{"formula": "C12H11Cl3CoN6", "sg": "#2", "case": "pressurized to 1 GPa", "xc": "r2SCAN+D3(BJ)", "largest on-site spin moment [Bohr magnetons]": 2.461}